First-principles data

LaPt2B (P6222), (11-21) surface, ending in B over B and Pt
functional: r2SCAN meta-GGA
E<sub>vac</sub> − E<sub>F</sub>: 3.6 eV